Calculated properties

Within RPBE on rescaled r2SCAN geometries, the C-O pair (interstitial C and interstitial O) in W (Im-3m) (108-site supercell, 2.95 Å apart, sharing 1 host neighbour, C beside 6 W, O beside 4 W) (remark: not checked against measurements; the interaction reaches far, so further shells and periodic images may matter) is found to have a pair binding energy (positive when binding is favorable) of 0.392 eV.

one In adatom on free-standing monolayer 1H-MoS₂ with two S vacancies, one per face at the closest possible separation, under 6% biaxial tensile strain was studied in RPBE on r2SCAN+rVV10 geometries (remark: the same calculation in r2SCAN+rVV10 missed its lab check), where its depth of the deepest binding site below the free-atom energy (positive if bound) equals 1.69 eV and its energy of the most strongly bound site measured from the adatom state on the pristine sheet equals -0.18 eV.

Within DFT-r2SCAN, a pair of substitutional tantalum (replacing ruthenium) and interstitial nitrogen atoms in Ru (ruthenium) (P6₃/mmc) (cell with 96 lattice sites, defect–defect distance 4.29 Å, 1 bridging host atom, N 6-fold coordinated to Ru) (remark: not checked against measurements; may not be converged with the k-mesh) is found to have a pair binding energy (positive when binding is favorable) of -0.017 eV.

Within RPBE on rescaled r2SCAN geometries, the N_i–S_Mo defect pair in Mo (molybdenum) (Im3̄m) (pair at 2.40 Å in a cell of 108 lattice sites, no bridging host atoms, 5 Mo in the first shell of N) (remark: not checked against measurements; the interaction reaches far, so further shells and periodic images may matter) is found to have a pair binding energy (positive when binding is favorable) of 1.001 eV.

Within RPBE on rescaled r2SCAN geometries, the substitutional Al-Mo pair (both on Cu sites) in Cu (copper) (Fm3̄m) (108-site supercell, pair separation 4.42 Å, lattice-site separation 4.37 Å, 2 common host neighbors) (remark: the same calculation in r2SCAN missed its lab check on indium's pairs in Cu and Ag) is found to have a pair binding energy (positive when binding is favorable) of 0.065 eV.

Within HSE06+rVV10 on r2SCAN+rVV10 geometries, one Sc atom on free-standing monolayer 1T-PtS2 with one S vacancy in the upper face (remark: the same calculation in r2SCAN+rVV10 missed its lab check; at its deepest site the atom has taken the place of one Pt, which it pushed off; a lower state that displaces an atom of the sheet isn't counted) is found to have a depth of the deepest binding site below the free-atom energy (positive if bound) of 5.96 eV and an energy of the most strongly bound site measured from the adatom state on the pristine sheet of -1.54 eV.

one Cr atom on free-standing pristine monolayer 1H-WSe2, at 2% biaxial tension was studied in rev-vdW-DF2 on r2SCAN+rVV10 geometries (remark: the same calculation in r2SCAN+rVV10 missed its lab check), where its depth of the deepest binding site below the free-atom energy (positive if bound) equals 0.93 eV and its penetration transition-state energy vs. free atom equals -0.14 eV.

Within HSE06+rVV10 on r2SCAN+rVV10 geometries, a single Sc adatom on freestanding monolayer graphene with a divacancy edged by 4 alternating N and O dopants (remark: the same calculation in r2SCAN+rVV10 missed its lab check) is found to have a depth of the deepest binding site below the free-atom energy (positive if bound) of 5.13 eV, a penetration transition-state energy vs. free atom of -4.42 eV, an energy of the most strongly bound site measured from the adatom state on the pristine sheet of -3.93 eV and a transition-state energy for passing through the sheet, relative to an adatom on the pristine sheet of -3.22 eV.

In single atom + V_S(top) + V_S(bottom), nearest pair, in free-standing 1T-SnS₂ monolayer was studied in rev-vdW-DF2 on r2SCAN+rVV10 geometries (remark: the same calculation in r2SCAN+rVV10 missed its lab check; a lower state that displaces an atom of the sheet isn't counted), where its depth of the deepest binding site below the free-atom energy (positive if bound) equals 2.35 eV and its energy of the most strongly bound site measured from the adatom state on the pristine sheet equals 0.05 eV.

Sn/1H-WSe₂ free-standing monolayer with a four-Se vacancy cluster made of two adjacent empty columns (one Sn atom) was studied in r2SCAN+rVV10 (remark: this method missed its lab check), where its depth of the deepest binding site below the free-atom energy (positive if bound) equals 3.68 eV, its penetration transition-state energy vs. free atom equals -2.07 eV, its relative energy of the deepest site (zero: Sn atom in its bulk) equals -0.29 eV, its energy change on moving one Sn atom from the bulk to the transition state for crossing the sheet equals 1.32 eV, its energy of the most strongly bound site measured from the adatom state on the pristine sheet equals -2.70 eV and its transition-state energy for passing through the sheet, relative to an adatom on the pristine sheet equals -1.09 eV.

one Ca atom on a free-standing 1H-TaS₂ sheet with an O impurity on one S site of the upper surface was studied in RPBE on rev-vdW-DF2 geometries (remark: the same calculation in r2SCAN+rVV10 missed its lab check), where its depth of the deepest binding site below the free-atom energy (positive if bound) equals 4.66 eV, its penetration transition-state energy vs. free atom equals 0.52 eV, its energy of the most strongly bound site measured from the adatom state on the pristine sheet equals -0.48 eV and its transition-state energy for passing through the sheet, relative to an adatom on the pristine sheet equals 4.70 eV.

Within RPBE on r2SCAN+rVV10 geometries, K single atom on defective free-standing 1H-MoTe₂ monolayer with one missing Mo atom (remark: the same calculation in r2SCAN+rVV10 missed its lab check) is found to have a depth of the deepest binding site below the free-atom energy (positive if bound) of 1.84 eV, a penetration transition-state energy vs. free atom of 0.98 eV, an energy of the most strongly bound site measured from the adatom state on the pristine sheet of -1.02 eV and a transition-state energy for passing through the sheet, relative to an adatom on the pristine sheet of 1.80 eV.

Ca/1H-WSe₂ free-standing monolayer with a four-Se vacancy cluster made of two adjacent empty columns (one Ca atom) was studied in RPBE on r2SCAN+rVV10 geometries (remark: the same calculation in r2SCAN+rVV10 missed its lab check), where its depth of the deepest binding site below the free-atom energy (positive if bound) equals 2.74 eV and its energy of the most strongly bound site measured from the adatom state on the pristine sheet equals -2.68 eV.

Within r2SCAN+rVV10, one Na atom on free-standing graphene with a single C vacancy under 4% biaxial tensile strain (remark: this method missed its lab check) is found to have a depth of the deepest binding site below the free-atom energy (positive if bound) of 2.34 eV, a penetration transition-state energy vs. free atom of 1.59 eV, a relative energy of the deepest site (zero: Na atom in its bulk) of -1.21 eV, an energy change on moving one Na atom from the bulk to the transition state for crossing the sheet of 2.73 eV, an energy of the most strongly bound site measured from the adatom state on the pristine sheet of -1.02 eV and a transition-state energy for passing through the sheet, relative to an adatom on the pristine sheet of 2.91 eV.

A pair of carbon and oxygen interstitials in Co (cobalt) (Fm3̄m) (108-atom host supercell) was studied in PBEsol on rescaled r2SCAN geometries (remark: not checked against measurements), where its E_bind for the most energetically favourable geometry found (positive if bound) equals -0.047 eV.

Within RPBE on r2SCAN+rVV10 geometries, single Ta atom on freestanding pristine monolayer 1T-PtSe₂ (remark: the same calculation in r2SCAN+rVV10 missed its lab check; may not be converged; at its deepest site the atom has taken the place of one Pt, which it pushed off) is found to have a depth of the deepest binding site below the free-atom energy (positive if bound) of 6.65 eV.